DFT results

HgZnS2 (#31)
functional: DFT (r2SCAN)
volume: 22 Å^3/atom

Sr2ZnO2Br2 (#12), biaxial ε∥ = -0.5%, (100) plane
functional: DFT (PBEsol)
volume: 21 Å^3/atom

Ti3RhMn2 (#123)
functional: DFT (PBEsol)
volume: 13 Å^3/atom

PdAl2 (#225)
functional: MEAM (force field)
volume: 16 Å^3/atom

Ti5Cu3 (Im-3m)
functional: PET-OMAD-S (machine-learned potential)
volume: 14 Å^3/atom

SrAu4Ag (#216)
functional: PET-MAD-S 1.6 (machine-learned potential)
volume: 21 Å^3/atom

CsLaIn2I6 (#146), biaxial ε∥ = +1.6%, (0001) plane
functional: DFT (PBEsol)
volume: 49 Å^3/atom

CdAl4As4Te (#160)
functional: DFT (PBEsol)
volume: 25 Å^3/atom

SnGeS4 (#7)
functional: DFT (r2SCAN)
volume: 26 Å^3/atom

CaMgRh2O2 (Fmmm)
functional: SevenNet-l3i5 (machine-learned potential)
remark: doubtful: it relaxed to a cell whose proportions differ from the given one's by over 8%
volume: 15 Å^3/atom

HfPt2B2 (I4/mmm)
functional: r2SCAN+rVV10
volume: 12 Å^3/atom

LaAuZn2Ge (#42)
functional: HSE12s
volume: 21 Å^3/atom